Simulation summary

transition-state theory on r²SCAN+rVV10 run on methylated a-SiO2 (SiOCH model) with 2.8 Si-CH3 and 1.4 OH per nm², reaction O-H* + Ta(NMe2)5 → O-Ta(NMe2)4* + HNMe2 (Ta(NMe2)5 = pentakis(dimethylamido)tantalum), 1.45 nm² supercell, gas pressure 10 Pa (remark: this method missed its lab check on sticking probabilities; one patch of a glass that a learned potential made; the slab may have a lower form) finished: log10 of the net turnover frequency in s⁻¹ at 150 °C, neglecting competing reactions = 4.1, log10 of the net turnover frequency in s⁻¹ at 250 °C, neglecting competing reactions = 4.1, log10 of the net turnover frequency in s⁻¹ at 350 °C, neglecting competing reactions = 4.0, log10 of the net turnover frequency in s⁻¹ at 450 °C, neglecting competing reactions = 3.7
transition-state theory on optB88-vdW//r²SCAN+rVV10 run on clean Ru(0001) surface, reaction Ru(tmm)(CO)3 → C7H5O3Ru* + H* (by C-H scission; Ru(tmm)(CO)3 = tricarbonyl(trimethylenemethane)ruthenium) at a full inhibitor layer of isopropanol (bound by iPrOH → C3H7O* + ½ H2; 3.8 per nm²), 1.57 nm² supercell, gas pressure 10 Pa (remark: not checked against measurements; assumes that the H is carried off; with estimated vibrations) finished: log10 of the net turnover frequency in s⁻¹ at 150 °C, neglecting competing reactions = -8.8, log10 of the net turnover frequency in s⁻¹ at 250 °C, neglecting competing reactions = -7.3, log10 of the net turnover frequency in s⁻¹ at 350 °C, neglecting competing reactions = -6.3
transition-state theory on optB88-vdW//r²SCAN+rVV10 run on a-Si3N4 with an areal density of 4.3 per nm² for NH2 and 4.3 per nm² for NH, reaction N-H* + Ru(EtCp)2 → N-Ru(EtCp)* + EtCpH (Ru(EtCp)2 = bis(ethylcyclopentadienyl)ruthenium) at a full inhibitor layer of dichlorodimethylsilane (bound by SiMe2Cl2 + H* → SiC2H6Cl* + HCl; 2.6 per nm²), 1.16 nm² supercell, gas pressure 10 Pa (remark: not checked against measurements; a higher saddle may lie on the way; an unconfirmed saddle; its edge-sharing tetrahedra may be unusually reactive; one patch of a glass that a learned potential made; the separated products may be too high; the slab has a lower form; with estimated vibrations) finished: log10 of the net turnover frequency in s⁻¹ at 150 °C, neglecting competing reactions = -36.6, log10 of the net turnover frequency in s⁻¹ at 250 °C, neglecting competing reactions = -29.9, log10 of the net turnover frequency in s⁻¹ at 350 °C, neglecting competing reactions = -25.3
transition-state theory on ωB97M-V//r²SCAN+rVV10 run on amorphous HfO2 with 6.7 OH per nm², reaction O-H* + Hf(MeCp)2Me(OMe) → O-Hf(MeCp)2Me* + MeOH (Hf(MeCp)2Me(OMe) = methoxo(methyl)bis(methylcyclopentadienyl)hafnium) at a full inhibitor layer of acetylacetone (enol) (bound by Hacac + OH* → C5H7O2* + H2O; 3.3 per nm²), less one molecule per cell,, 1.19 nm² cell, gas at 10 Pa (remark: not checked against measurements; a spectator ligand has slipped on or left its metal; a surface atom is drawn up, over an unknown barrier; one patch of a glass that a learned potential made; with estimated vibrations) finished: log10 of the net turnover frequency in s⁻¹ at 150 °C, neglecting competing reactions = -21.6, log10 of the net turnover frequency in s⁻¹ at 250 °C, neglecting competing reactions = -18.3, log10 of the net turnover frequency in s⁻¹ at 350 °C, neglecting competing reactions = -16.0